First-principles data

B_Si substituent at a Si dangling-bond site with three N back-bonds near the Si₃N₄/polar-Al₀.₂₅Ga₀.₇₅N interfaces, interface 2, Al₀.₂₅Ga₀.₇₅N (0001̄) (N face)/amorphous Si₃N₄, d = 5.1 Å into the Si₃N₄ / r2SCAN meta-GGA (remark: one site in one model; not checked against measurements) / passivation reaction energy (negative if exothermic) exchanging atoms with α-rhombohedral B and Si (Fermi level at mid-gap of Al0.25Ga0.75N): -1.35 eV